Within transition-state theory on rev-vdW-DF2//r2SCAN+rVV10 (no better than guessing on published processes), the initial uptake of SiHCl3 with no inhibitor on unpassivated Si(100) with a p(2×2) asymmetric-dimer structure compared to a-Al2O3 with 7.2 OH sites per square nanometer (precursor at 10 Pa) (remark: this method missed its lab check on sticking probabilities; first steps on ideal surfaces, not a film's selectivity; one patch of a glass that a learned potential made; the slab has a lower form; this approach missed its lab check on selectivity) is found to have a log10[r_uptake(bare Si)/r_uptake(Al2O3)] at 400 °C of -2.4, a log10[r_uptake(bare Si)/r_uptake(Al2O3)] at 500 °C of -2.1 and a log10[r_uptake(bare Si)/r_uptake(Al2O3)] at 600 °C of -2.4.